First-principles data

crystal & system & method & remark & result \\
\hline
amorphous Ga-Zn mixed oxide with a molar Ga-to-Zn ratio of 2:1 & Ga atom (neighbours O at 1.85, 1.92, 1.93, 1.93 and 2.07 Å; nearest metal Ga at 2.88 Å; 2.37 Å from the defect) at interstitial H (charge +1; as a hydroxyl; nearest metals Zn at 2.4 Å, Ga at 2.4 Å, Ga at 2.5 Å, Zn at 2.6 Å and Ga at 2.7 Å) & LAK on r2SCAN geometries & such values missed their lab check; a learned potential made the glass & NQCC C_Q for Ga-71 -10.4 MHz; asymmetry parameter of the nuclear quadrupole interaction 0.81 \\
am-Ga2O3 & Ga atom (bonded to 5 O at 1.87 to 2.05 Å) (the lower in coupling of 2 such), quenched structure 8, no defects & LAK on r2SCAN geometries & such values missed their lab check; a learned potential made the glass & NQCC C_Q for Ga-71 9.2 MHz \\
amorphous Ga-Zn mixed oxide with a molar Ga-to-Zn ratio of 1:2 & Ga atom (bonded to 4 O; 3.88 Å from the defect) at interstitial H (charge -1; as a hydroxyl; nearest metals Ga at 2.3 Å, Ga at 2.5 Å, Ga at 2.5 Å, Zn at 3.0 Å and Zn at 3.5 Å) & HSE06 on r2SCAN geometries & such values missed their lab check; a learned potential made the glass; metals trap two of the electrons, and in HSE06 such forms are almost never as stable as charge +1 & NQCC C_Q for Ga-71 15.4 MHz \\
amorphous Ga-Zn mixed oxide with a molar Ga-to-Zn ratio of 5:1 & Ga atom (bonded to 5 O at 1.86 to 2.04 Å), quenched structure 3, no defects & r2SCAN with semicore states & such values missed their lab check; a learned potential made the glass & NQCC C_Q for Ga-71 20.1 MHz \\
amorphous mixed oxide of indium, gallium and zinc in the atomic proportions 1:2:1 & Ga atom (bonded to 5 O; 3.83 Å from the defect) at an O vacancy (charge +2; the missing O was bonded to 2 In, 1 Ga and 1 Zn; nearest metals Ga at 2.1 Å, In at 2.3 Å, Zn at 2.6 Å, In at 3.1 Å and Zn at 3.3 Å) & r2SCAN & such values missed their lab check; a learned potential made the glass & NQCC C_Q for Ga-71 11.2 MHz; asymmetry parameter of the nuclear quadrupole interaction 0.60 \\
amorphous mixed oxide of indium, gallium and zinc in the atomic proportions 2:3:1 & Ga atom (neighbours O at 1.84, 1.85 and 1.85 Å; H at 1.61 Å; nearest metal Ga at 3.08 Å; 1.61 Å from the defect) at an O vacancy holding two H (charge 0; as two H on metals; the missing O was bonded to 1 In and 2 Ga; nearest metals Ga at 1.8 Å, In at 2.2 Å, Ga at 2.4 Å, Ga at 3.4 Å and Ga at 3.8 Å) & HSE06 on r2SCAN geometries & such values missed their lab check; a learned potential made the glass & NQCC C_Q for Ga-71 7.1 MHz; asymmetry parameter of the nuclear quadrupole interaction 0.45 \\
amorphous Ga-Zn oxide (Ga:Zn = 1:1) & Ga atom (bonded to 4 O; 2.93 Å from the defect) at an O vacancy (charge +2; the missing O was bonded to 1 Ga and 2 Zn; nearest metals Ga at 2.3 Å, Zn at 2.4 Å, Zn at 2.9 Å, Ga at 2.9 Å and Ga at 3.1 Å) & HSE06 on r2SCAN geometries & such values missed their lab check; a learned potential made the glass & NQCC C_Q for Ga-71 6.3 MHz \\
amorphous In-Ga mixed oxide with a molar In-to-Ga ratio of 1:2 & Ga atom (bonded to 5 O; 3.81 Å from the defect) at an O vacancy holding one H (charge +1; as H on metal; the missing O was bonded to 1 In and 3 Ga; nearest metals Ga at 1.9 Å, Ga at 1.9 Å, Ga at 2.4 Å, In at 2.7 Å and Ga at 3.2 Å) & HSE06 on r2SCAN geometries & such values missed their lab check; a learned potential made the glass & NQCC C_Q for Ga-71 -22.9 MHz \\
amorphous In-Ga oxide (In:Ga = 1:5) & Ga atom (bonded to 6 O; 3.95 Å from the defect) at interstitial H (charge -1; as H on metal; nearest metals Ga at 1.5 Å, In at 2.3 Å, Ga at 2.3 Å, Ga at 3.5 Å and Ga at 3.5 Å) & LAK on r2SCAN geometries & such values missed their lab check; a learned potential made the glass; usually not the lowest form at this charge; includes a lasting rearrangement of the glass & NQCC C_Q for Ga-71 8.0 MHz \\
amorphous In-Ga-Zn oxide (In:Ga:Zn = 1:4:1) & Ga atom (bonded to 4 O at 1.80 to 1.88 Å), defect-free, quenched sample 3 & r2SCAN with semicore states & such values missed their lab check; a learned potential made the glass & NQCC C_Q for Ga-71 -14.1 MHz \\
amorphous InGaZnO4 & Ga atom (bonded to 4 O; 2.59 Å from the defect) at an O vacancy holding one H (charge -1; as H on metal; the missing O was bonded to 1 In, 1 Ga and 1 Zn; nearest metals Zn at 1.7 Å, In at 1.9 Å, Ga at 2.3 Å, Ga at 2.6 Å and Ga at 3.1 Å) & r2SCAN & such values missed their lab check; a learned potential made the glass; it may ionize in a larger cell; metals trap two of the electrons, and in HSE06 such forms are almost never as stable as charge +1 & NQCC C_Q for Ga-71 -19.2 MHz; asymmetry parameter of the nuclear quadrupole interaction 0.58 \\
amorphous In-Ga-Zn oxide (In:Ga:Zn = 1:1:4) & Ga atom (bonded to 5 O; 2.39 Å from the defect) at interstitial H (charge +1; as a hydroxyl; nearest metals Zn at 2.4 Å, Ga at 2.4 Å, Zn at 2.6 Å, In at 2.7 Å and Ga at 2.8 Å) & r2SCAN & such values missed their lab check; a learned potential made the glass; includes a lasting rearrangement of the glass & NQCC C_Q for Ga-71 8.8 MHz; asymmetry parameter of the nuclear quadrupole interaction 0.45 \\
amorphous mixed oxide of indium, gallium and zinc in the atomic proportions 3:2:1 & Ga atom (bonded to 4 O at 1.83 to 1.88 Å) (the lower in coupling of 2 such), quenched structure 3, no defects & r2SCAN with semicore states & such values missed their lab check; a learned potential made the glass & NQCC C_Q for Ga-71 16.8 MHz \\
amorphous In-Ga oxide (In:Ga = 1:1) & Ga atom (bonded to 5 O at 1.84 to 2.01 Å), defect-free, quenched sample 6 & LAK on r2SCAN geometries & such values missed their lab check; a learned potential made the glass; the sign means little, as η is near 1 & NQCC C_Q for Ga-71 -14.1 MHz \\
amorphous In-Ga mixed oxide with a molar In-to-Ga ratio of 3:1 & Ga atom (bonded to 4 O at 1.81 to 1.91 Å), quenched structure 6, no defects & LAK on r2SCAN geometries & such values missed their lab check; a learned potential made the glass & NQCC C_Q for Ga-71 -24.5 MHz \\
amorphous In-Ga mixed oxide with a molar In-to-Ga ratio of 2:1 & Ga atom (bonded to 4 O at 1.85 to 1.91 Å), quenched structure 5, no defects & r2SCAN with semicore states & such values missed their lab check; a learned potential made the glass & NQCC C_Q for Ga-71 -18.5 MHz \\
amorphous Ga-Zn mixed oxide with a molar Ga-to-Zn ratio of 1:5 & Ga atom (neighbours O at 1.83, 1.84, 1.89 and 1.90 Å; nearest metal Zn at 2.78 Å; 2.92 Å from the defect) at an O vacancy (charge +2; the missing O was bonded to 1 Ga and 2 Zn; nearest metals Zn at 1.8 Å, Zn at 1.8 Å, Ga at 2.9 Å, Zn at 3.1 Å and Zn at 3.5 Å) & LAK on r2SCAN geometries & such values missed their lab check; a learned potential made the glass & NQCC C_Q for Ga-71 23.6 MHz; asymmetry parameter of the nuclear quadrupole interaction 0.65 \\
amorphous mixed oxide of indium, gallium and zinc in the atomic proportions 10:1:1 & Ga atom (bonded to 5 O at 1.89 to 2.00 Å), quenched structure 6, no defects & r2SCAN with semicore states & such values missed their lab check; a learned potential made the glass & NQCC C_Q for Ga-71 25.8 MHz \\
amorphous mixed oxide of indium, gallium and zinc in the atomic proportions 5:1:3 & Ga atom (bonded to 4 O; 2.92 Å from the defect) at interstitial H (charge -1; as H on metal; nearest metals Zn at 1.7 Å, In at 1.9 Å, Zn at 2.5 Å, Ga at 2.9 Å and In at 3.2 Å) & HSE06 on r2SCAN geometries & such values missed their lab check; a learned potential made the glass; usually not the lowest form at this charge & NQCC C_Q for Ga-71 9.9 MHz \\